DFT results

Calculations on Ta substituting for Zr in SiZrO4 (I-4m2) (under -3.6% of biaxial strain in the (001) plane (on the ordered crystal's own axes), 1 in 5) with GGA-PBE yield a unit-cell parameter a of 3.618 angstrom, a unit-cell edge length c of 10.26 angstrom, an average bond length at the dopant site (4 nearest neighbors) of 1.946 angstrom and a relative change in volume per atom of -0.539 %.